Computed values

The reaction Si2H5* → SiH2* + SiH3* (decomposition of an adsorbed fragment; the group's SiH3 moves to a surface Si atom that is three or more bonds from its site, and its Si atom bonds to a surface Si atom that is two bonds from its site) at the two atoms of one dimer (Si-Si2H5 and Si-H) on otherwise clean Si(001)-2×1 (2.36 nm² cell) was studied in HSE06-D3(BJ)//r2SCAN+rVV10 (remark: r2SCAN+rVV10 missed its lab check on barriers; a state with two lone dangling bonds may have a lower, spin-polarized form; other bonds change too), where its activation barrier equals 1.54 eV and its reverse barrier equals 2.17 eV.
Within DFT-r2SCAN, an O atom (bonded to 3 In and 1 Zn; 2.97 Å from the defect) at an O vacancy holding one H (charge -1; as H on metal; the missing O was bonded to 2 In and 2 Zn; nearest metals Ga at 1.6 Å, In at 1.6 Å, Zn at 2.1 Å, Ga at 3.2 Å and Zn at 3.4 Å) in amorphous phase of In-Ga-Zn-O with 3:1:1 cation stoichiometry (remark: such values missed their lab check; a learned potential made the glass; it may ionize in a larger cell; metals trap two of the electrons, and in HSE06 such forms are almost never as stable as charge +1) is found to have a quadrupole coupling C_Q of ¹⁷O of 2.84 MHz and a field-gradient asymmetry η of 0.14.
the cyclo[CCH2CH2CCHCH2CH2CH] surface species on iridium (211) was studied in rev-vdW-DF2, where its shortest bond from adsorbate C to surface Ir equals 2.06 Å and its longest C-C bond length within the adsorbate equals 1.55 Å.
the reaction MoO(OH)* → MoO2* + H* on Si-terminated Mo3Si(110) was studied in harmonic transition-state theory on RPBE//rev-vdW-DF2, where its log10 of the forward rate constant in s⁻¹ (200 °C) equals 3.8, its log10 of the forward rate constant in s⁻¹ (300 °C) equals 5.4, its log10 of the forward rate constant in s⁻¹ (400 °C) equals 6.5 and its log10 of the backward rate constant in s⁻¹ (300 °C, per site at unit coverages) equals 2.6.
Within RPA+rSE@PBEsol//r2SCAN+rVV10, HfCl4 on the bare In0.5Ga0.5As(110) surface (intact molecule, surface coverage 0.69 nm^-2) (remark: not checked against measurements; the alloy is an ordered stand-in) is found to have an adsorption energy (negative if bound) of -1.36 eV.
Within rev-vdW-DF2//r2SCAN+rVV10, trichloro(cyclopentadienyl)hafnium adsorbed on TiN(111), with a full layer of O in the places of the next N, and H on one O in three (0.93 nm² cell) (remark: not checked against measurements) is found to have a molecular adsorption energy (negative if bound) of -0.82 eV.
The vacancy–H complex (V_C–H_i) in cubic diamond (C) (lowest-energy configuration for each charge state) was studied in HSEsol, where its relaxation volume (charge 0) equals 2.3 Å³, its slope of the formation energy with tensile biaxial strain in the (001) plane (charge 0, minimum over orientations) equals -167 meV/%, its slope of the formation energy with tensile biaxial strain in the (001) plane (charge 0, maximum over orientations) equals -95 meV/%, its slope of the formation energy with tensile strain under uniaxial stress along [110] (charge 0, minimum over orientations) equals -96 meV/% and its slope of the formation energy with tensile strain under uniaxial stress along [110] (charge 0, maximum over orientations) equals -14 meV/%.
gaseous Sc(MeCp)3 (name: tris(methylcyclopentadienyl)scandium) was studied in B2GP-PLYP-D3(BJ)//ωB97X-D3(BJ) (remark: not checked against measurements), where its vertical ionization energy equals 6.54 eV, its adiabatic ionization energy equals 6.41 eV, its vertical electron affinity equals 0.08 eV, its adiabatic electron affinity equals 0.34 eV and its anion vertical detachment energy equals 0.37 eV.
A Fe-on-Zr substitution (Fe_Zr) in monoclinic ZrO2 (charge +1, spin 5/2, about C1 symmetry, nucleus: Zr with 7 O at 2.04 to 2.29 Å, 3.15 Å from the atom with the most spin) was studied in DFT-HSE06 (remark: not checked against measurements), where its quadrupole coupling eQVzz/h of ⁹¹Zr equals -22.5 MHz and its field-gradient asymmetry η equals 0.21.
w-GaN:(Mg,O) with Mg substituting 4.17% of cations and O substituting 4.17% of anions (stress-free, one Ga46Mg2N46O2 SQS, most favourable unconstrained ferroelectric reversal path identified in a cell of 48 f.u.) was studied in DFT-r2SCAN (remark: not checked against measurements), where its switching barrier equals 107.8 meV per formula unit.
A N-on-O substitution (N_O) in HfSiO4 in I41/amd, tetragonal (charge -1, Cs symmetry, local vibrational mode: the highest of 2, mainly a stretch of Si-N) was studied in PBEsol at r2SCAN's lattice (remark: its lab check passed, but had no case like this; may lie within the host's longitudinal optical band), where its harmonic wavenumber equals 1119 cm-1.
Within DFT-r2SCAN, an In atom (neighbours O at 2.10, 2.16, 2.20, 2.22 and 2.57 Å; H at 1.91 Å; nearest metal In at 3.22 Å; 1.91 Å from the defect) at an O vacancy holding one H (charge +1; as H on metal; the missing O was bonded to 4 In; nearest metals In at 2.2 Å, In at 2.3 Å, In at 2.4 Å, In at 2.5 Å and In at 3.7 Å) in amorphous In-Ga mixed oxide with a molar In-to-Ga ratio of 1:1 (remark: such values missed their lab check, which had only other elements; a learned potential made the glass) is found to have a quadrupole coupling C_Q of ¹¹⁵In of 285 MHz and a field-gradient asymmetry η of 0.29.
cyclo[CH2CH2CH2CH2CH] adsorbed on Sc/Si-terminated ScSi(010) (axes c < a < b) was studied in rev-vdW-DF2 (remark: this method missed its lab check; the program warned about an electronic state), where its formation energy (against CH4(g) and H2(g)) equals 3.18 eV.
Within DD-r2SCAN, a N interstitial (N_i) in monoclinic Ga2O3 (total spin moment of 0 μB in the +3 charge state and 1 μB in the +2 charge state, with a metastable structure in the +3 charge state) (remark: the same atoms are lower as another defect; the host also self-traps holes; such barriers missed their lab check, and real ones can be far lower) is found to have a classical capture barrier from the configuration-coordinate curves (hole capture at charge +2) of 0.00 eV and a Marcus capture barrier (hole capture at charge +2) of 0.00 eV.
Within PBE0-D3(BJ)//ωB97X-D3(BJ) (ωB97X-V for some structures), the ligand-exchange reaction MoOF4 + SiH3N(CH3)2 → MoO(N(CH3)2)F3 + SiH3F in the gas phase (remark: not checked against measurements) is found to have an activation enthalpy at 298 K (from separated reactants, singlet path) of -17.3 kJ/mol.
the gas-phase reaction SnMe3(tBu) → SnHMe3 + Me2C=CH2 was studied in transition-state theory on CCSD(T)//PBE0-D3(BJ) (remark: not checked against measurements), where its log10 of the high-pressure rate constant in s⁻¹ (200 °C) equals -23.6, its log10 of the high-pressure rate constant in s⁻¹ (300 °C) equals -17.0 and its log10 of the high-pressure rate constant in s⁻¹ (400 °C) equals -12.4.
Al(CH3)2ClF* + TiF3* -> Ti(CH3)F3* + Al(CH3)ClF* on γ-TiAl(110) with Al termination was studied in harmonic transition-state theory on rev-vdW-DF2 (remark: this method missed its lab check on barriers; the saddle is only one stage's, and another may be higher; the barrier may be too low, as DFT didn't follow the whole path; DFT didn't follow the whole path), where its log10 of the forward rate constant in s⁻¹ (200 °C, per site at unit coverages) equals 5.5, its log10 of the forward rate constant in s⁻¹ (300 °C, per site at unit coverages) equals 6.6, its log10 of the forward rate constant in s⁻¹ (400 °C, per site at unit coverages) equals 7.3 and its log10 of the backward rate constant in s⁻¹ (300 °C, per site at unit coverages) equals 1.9.
the gas-phase reaction e + GeBr2I → GeBr2 + I⁺ + 2e was studied in B2GP-PLYP-D3(BJ)//ωB97X-D3(BJ) (remark: not checked against measurements), where its thermochemical threshold energy at 0 K equals 11.20 eV.
Within DFT-r2SCAN, a Ga atom (bonded to 4 O; 2.11 Å from the defect) at an O vacancy holding one H (charge +1; as H on metal; the missing O was bonded to 2 Ga and 1 Zn; nearest metals Ga at 1.7 Å, Zn at 1.9 Å, Ga at 2.1 Å, Ga at 2.9 Å and In at 3.5 Å) in amorphous phase of In-Ga-Zn-O with 1:3:2 cation stoichiometry (remark: not checked against measurements; a learned potential made the glass; without the cell's charged background, about 0.2 eV higher per unit of positive charge; with the core hole its sign may differ) is found to have an initial-state Ga 1s binding-energy shift (relative to its element's mean in the defect-free film) of -0.05 eV and an initial-state Ga 1s binding-energy shift (relative to the same atom without the defect) of 0.06 eV.
Within HISS, N on O's site in amorphous In-Ga-Zn oxide (In:Ga:Zn = 1:1:4) (at an O site originally bonded to Zn at 1.91 Å, Zn at 1.95 Å, Zn at 1.96 Å, In at 2.18 Å) (remark: a learned potential made the glass; not checked against measurements, and a related check on crystals missed; a single hole may be bound too weakly; one site in one model) is found to have a transition level below conduction band (+1/0) of 1.75 eV, a transition level below conduction band (0/-1) of 0.86 eV, a transition level above valence band (+1/0) of 1.52 eV and a transition level above valence band (0/-1) of 2.42 eV.
Within DFT-r2SCAN, GaAs in F-43m, cubic ([100] tensile test under a steady hydrostatic tensile preload of 2 GPa, otherwise free to deform, stress and strain zeroed after preloading) is found to have a transverse strain (along [010], at 15% tensile strain) of -2.7 %, a transverse strain (along [010], at 17.5% tensile strain) of -2.9 %, a transverse strain (along [010], at 20% tensile strain) of -3.1 %, a transverse strain (along [010], at 22.5% tensile strain) of -3.3 %, a transverse strain (along [010], at 25% tensile strain) of -3.4 % and a transverse strain (along [010], at 27.5% tensile strain) of -3.7 %.
Within HSE06 ΔSCF, a Si atom (bonded to 1 O at 1.66 Å and 3 C at 1.86 to 1.89 Å; 1.2 Å into the 4H-SiC from the interface) in a stack of SiO2 on 4H-SiC(1-100) (remark: atoms' shifts narrowly missed their lab check; one small model of the interface; the frozen core made Si's shifts 12% too large in test molecules) is found to have a core-level Si 2p binding-energy shift (relative to the mean line inside the 4H-SiC) of 0.64 eV.
Within scalar-relativistic PBE0, the neon–potassium neutral-atom pair in isolation (lowest electronic state found, head-on collision, vs. center-of-mass energy) (remark: not checked against measurements) is found to have a distance of closest approach (at 1000 eV) of 0.384 Å and a distance of closest approach (at 3000 eV) of 0.2339 Å.
Al on Si's site in α-quartz SiO2 in P3221 (net spin 2 μB at charge +1 and 1 μB at charge 0) was studied in DFT-HSE06 (remark: the carrier changes its orbital on the way; from an extrapolated curve; such barriers missed their lab check, and real ones can be far lower), where its classical capture barrier from the configuration-coordinate curves (hole capture at charge 0) equals 0.16 eV and its Marcus capture barrier (hole capture at charge 0) equals 0.16 eV.